Computed values

According to r2SCAN+rVV10, melt-quenched amorphous Hf0.65Zr0.19Y0.11Ti0.05Ox (remark: a learned potential made the glass) has a harmonic vibrational heat capacity per unit mass at 500 K of 0.372 J/g·K and a harmonic vibrational heat capacity per unit mass at 600 K of 0.384 J/g·K.
At the r2SCAN+rVV10 level, melt-quenched amorphous silicon-nitrogen (86 at.% Si and 14 at.% N, mass density 2.564 g cm⁻³) (remark: a learned potential made the glass; this method failed its lab check; its conductivities tend to be low) shows an Allen–Feldman thermal conductivity κ_AF at T = 100 K of 0.454 W m⁻¹ K⁻¹, an Allen–Feldman thermal conductivity κ_AF at T = 150 K of 0.612 W m⁻¹ K⁻¹, an Allen–Feldman thermal conductivity κ_AF at T = 200 K of 0.705 W m⁻¹ K⁻¹, an Allen–Feldman thermal conductivity κ_AF at T = 250 K of 0.762 W m⁻¹ K⁻¹, an Allen–Feldman thermal conductivity κ_AF at T = 400 K of 0.837 W m⁻¹ K⁻¹ and an Allen–Feldman thermal conductivity κ_AF at T = 500 K of 0.857 W m⁻¹ K⁻¹.
At the r2SCAN level, melt-quenched amorphous Al-Ba-B-O-N (cation ratio Al:Ba:B = 73:22:5, N/(N+O) = 0.47) (remark: a learned potential made the glass) shows a DC dielectric constant of 10.346.
At the r2SCAN level, a-Fe–Hf–P (65 at.% Fe, 15 at.% Hf and 20 at.% P) (remark: a learned potential made the glass) shows a material density of 8.751 g cm⁻³, a mean coordination number of 12.09, a mean nearest-neighbour bond distance of 2.645 Å and an energy of formation from the elements of -0.266 eV per atom.
According to r2SCAN with HSE06's shift, melt-quenched amorphous Ge–As–Te–Se (11 at.% Ge, 6 at.% As, 9 at.% Te and 74 at.% Se) (remark: a learned potential made the glass; this method failed a lab check: Tauc gap, between like materials) has a theoretical optical band gap E_g from the Tauc plot of 1.402 eV.
At the r2SCAN+rVV10 level, amorphous C at 3.079 g/cm³ (remark: a learned potential made the glass; this method failed its lab check; its conductivities tend to be low) shows an Allen–Feldman thermal conductivity κ_AF at T = 100 K of 0.484 W m⁻¹ K⁻¹, an Allen–Feldman thermal conductivity κ_AF at T = 150 K of 0.961 W m⁻¹ K⁻¹, an Allen–Feldman thermal conductivity κ_AF at T = 200 K of 1.46 W m⁻¹ K⁻¹, an Allen–Feldman thermal conductivity κ_AF at T = 250 K of 1.92 W m⁻¹ K⁻¹, an Allen–Feldman thermal conductivity κ_AF at T = 400 K of 2.93 W m⁻¹ K⁻¹ and an Allen–Feldman thermal conductivity κ_AF at T = 500 K of 3.34 W m⁻¹ K⁻¹.
According to r2SCAN, a-Fe–Nb–B (80 at.% Fe, 8 at.% Nb and 12 at.% B) (remark: a learned potential made the glass; this method failed its lab check) has a phonon thermal conductivity at 300 K of 0.86 W m⁻¹ K⁻¹.
At the r2SCAN+rVV10 level, melt-quenched amorphous Hf-La-O-N (cation ratio Hf:La = 93:7, N/(N+O) = 0.35) (remark: a learned potential made the glass) shows a Cahill-Pohl minimum thermal conductivity at 300 K of 0.89 W m⁻¹ K⁻¹, a high-temperature minimum thermal conductivity (Cahill model) of 0.99 W m⁻¹ K⁻¹, a longitudinal acoustic (LA) sound velocity v_LA of 4.86 km s⁻¹ and a shear-wave velocity V_S of 2.47 km s⁻¹.
According to r2SCAN+rVV10, melt-quenched amorphous Si0.38Al0.33Hf0.29Ox (remark: a learned potential made the glass) has a Cahill-Pohl minimum thermal conductivity at 300 K of 1.0 W m⁻¹ K⁻¹, a high-temperature minimum thermal conductivity (Cahill model) of 1.2 W m⁻¹ K⁻¹, a longitudinal acoustic (LA) sound velocity v_LA of 5.44 km s⁻¹ and a shear-wave velocity V_S of 3.04 km s⁻¹.
At the r2SCAN+rVV10 level, amorphous Sb7S50Te43 (remark: a learned potential made the glass) shows a harmonic vibrational heat capacity per unit mass at 100 K of 0.216 J/g·K, a harmonic vibrational heat capacity per unit mass at 150 K of 0.254 J/g·K, a harmonic vibrational heat capacity per unit mass at 200 K of 0.275 J/g·K, a harmonic vibrational heat capacity per unit mass at 250 K of 0.287 J/g·K, a harmonic vibrational heat capacity per unit mass at 300 K of 0.294 J/g·K and a harmonic vibrational heat capacity per unit mass at 400 K of 0.302 J/g·K.
At the r2SCAN+rVV10 level, amorphous Zr41Hf37Ge22 oxide (remark: a learned potential made the glass; this method failed its lab check; its conductivities tend to be low) shows an Allen–Feldman thermal conductivity κ_AF at T = 100 K of 0.408 W m⁻¹ K⁻¹, an Allen–Feldman thermal conductivity κ_AF at T = 150 K of 0.573 W m⁻¹ K⁻¹, an Allen–Feldman thermal conductivity κ_AF at T = 200 K of 0.694 W m⁻¹ K⁻¹, an Allen–Feldman thermal conductivity κ_AF at T = 250 K of 0.783 W m⁻¹ K⁻¹, an Allen–Feldman thermal conductivity κ_AF at T = 400 K of 0.927 W m⁻¹ K⁻¹ and an Allen–Feldman thermal conductivity κ_AF at T = 500 K of 0.972 W m⁻¹ K⁻¹.
According to r2SCAN+rVV10, amorphous N55Si45 at 3.016 g/cm³ (remark: a learned potential made the glass) has a P of -2.8 GPa.
At the r2SCAN+rVV10 level, amorphous Si25As5Se70 (remark: a learned potential made the glass) shows a harmonic vibrational heat capacity per unit mass at 100 K of 0.224 J/g·K, a harmonic vibrational heat capacity per unit mass at 150 K of 0.275 J/g·K, a harmonic vibrational heat capacity per unit mass at 200 K of 0.307 J/g·K, a harmonic vibrational heat capacity per unit mass at 250 K of 0.328 J/g·K, a harmonic vibrational heat capacity per unit mass at 300 K of 0.341 J/g·K and a harmonic vibrational heat capacity per unit mass at 400 K of 0.355 J/g·K.
According to HSE06, melt-quenched amorphous Al0.61Si0.39Ox (remark: a learned potential made the glass) has a theoretical energy gap including band tails of 5.639 eV.
According to r2SCAN+rVV10, melt-quenched amorphous Ga–Ge–Se (5 at.% Ga, 23 at.% Ge and 72 at.% Se) (remark: a learned potential made the glass) has a harmonic vibrational heat capacity per unit mass at 500 K of 0.317 J/g·K and a harmonic vibrational heat capacity per unit mass at 600 K of 0.319 J/g·K.
According to r2SCAN, a-W–Al–Zr–B (68 at.% W, 14 at.% Al, 6 at.% Zr and 12 at.% B) (remark: a learned potential made the glass) has a harmonic vibrational heat capacity per unit mass at 500 K of 0.176 J/g·K and a harmonic vibrational heat capacity per unit mass at 600 K of 0.178 J/g·K.
At the r2SCAN level, a-Co–Nb–Zr (85 at.% Co, 10 at.% Nb and 5 at.% Zr) (remark: a learned potential made the glass; some cells are partly ordered) shows a material density of 8.75 g cm⁻³.
According to r2SCAN+rVV10, amorphous Al70Mg24Hf6 oxide (remark: a learned potential made the glass) has a harmonic vibrational heat capacity per unit mass at 100 K of 0.211 J/g·K, a harmonic vibrational heat capacity per unit mass at 150 K of 0.365 J/g·K, a harmonic vibrational heat capacity per unit mass at 200 K of 0.500 J/g·K, a harmonic vibrational heat capacity per unit mass at 250 K of 0.608 J/g·K, a harmonic vibrational heat capacity per unit mass at 300 K of 0.693 J/g·K and a harmonic vibrational heat capacity per unit mass at 400 K of 0.808 J/g·K.
According to r2SCAN+rVV10, melt-quenched amorphous Si0.75P0.11Mg0.08K0.06Ox (remark: a learned potential made the glass; this method failed its lab check; its conductivities tend to be low) has an Allen-Feldman thermal conductivity at 300 K of 0.824 W m⁻¹ K⁻¹ and a thermal diffusivity (300 K) of 0.487 mm²/s.
At the r2SCAN+rVV10 level, melt-quenched amorphous Nb0.66Ti0.21Ta0.13Ox (remark: a learned potential made the glass) shows a material density of 4.61 g cm⁻³.
According to r2SCAN+rVV10, melt-quenched amorphous Zn0.72Al0.28Ox (remark: a learned potential made the glass) has a harmonic vibrational heat capacity per unit mass at 100 K of 0.243 J/g·K, a harmonic vibrational heat capacity per unit mass at 150 K of 0.352 J/g·K, a harmonic vibrational heat capacity per unit mass at 200 K of 0.438 J/g·K, a harmonic vibrational heat capacity per unit mass at 250 K of 0.503 J/g·K, a harmonic vibrational heat capacity per unit mass at 300 K of 0.551 J/g·K and a harmonic vibrational heat capacity per unit mass at 400 K of 0.614 J/g·K.
At the r2SCAN+rVV10 level, melt-quenched amorphous silicon-tellurium-sulfur (10 at.% Si, 50 at.% Te and 40 at.% S) (remark: a learned potential made the glass) shows a harmonic vibrational heat capacity per unit mass at 100 K of 0.206 J/g·K, a harmonic vibrational heat capacity per unit mass at 150 K of 0.243 J/g·K, a harmonic vibrational heat capacity per unit mass at 200 K of 0.264 J/g·K, a harmonic vibrational heat capacity per unit mass at 250 K of 0.278 J/g·K, a harmonic vibrational heat capacity per unit mass at 300 K of 0.287 J/g·K and a harmonic vibrational heat capacity per unit mass at 400 K of 0.298 J/g·K.
At the a learned potential level, amorphous Si76Y13Ti6La5 oxide shows a mass density ρ_m of 2.768 g cm⁻³, a total atom concentration of 66.191 atoms/nm³ and a coordination number averaged over all cations of 4.429.
At the r2SCAN+rVV10 level, melt-quenched amorphous Zn0.37Al0.36Si0.27Ox (remark: a learned potential made the glass) shows a material density of 3.578 g cm⁻³, a Young's modulus of elasticity of 94.935 GPa, an average number of nearest neighbors per cation of 4.205, a mean nearest-neighbour bond distance of 1.826 Å and an energy of formation from the elements of -2.625 eV per atom.